r²SCAN run on Mg4GaAl [Amm2] finished: number of electrons in occupied 4s states per Ga atom = 1.6, EF-referenced center of mass of the occupied Ga 4s partial DOS = -6.06 eV, number of electrons in occupied 4p states per Ga atom = 3.2, EF-referenced center of mass of the occupied Ga 4p partial DOS = -2.84 eV, number of electrons in occupied 3p states per Al atom = 3.1, EF-referenced center of mass of the occupied Al 3p partial DOS = -2.88 eV
r²SCAN run on K2O2 [Cmce] finished: average Bader charge of K = 0.82 e, average Bader charge of O = -0.82 e
r²SCAN run on SrBeNpN3 [P21/m] finished: magnetization M = 0.00 μ_B/atom
r²SCAN run on KNaCmNbO5 [P4/nmm] finished: valence-band separation Ev1 − Ev2 within the VBM spin channel = 0.68 eV